Simulation summary

| formula | symmetry | system | functional | result | experimental value |
|---|---|---|---|---|---|
| Mg1 O3 Zn2 | P3m1, No. 156 | -0.75% biaxial strain parallel to (0001) | PET-OMat-S (machine-learned potential) | elastic strain energy 0.841 meV/atom; ⟨σ∥⟩ (tension positive) -1.475 GPa | - |
| O2 Si1 | I4₁/amd, No. 141 | - | BLYP+D3(BJ) | theoretical energy band gap 5.87 eV | O2 Si1 (amorphous, fused silica): band gap 9.0 eV (298 K) |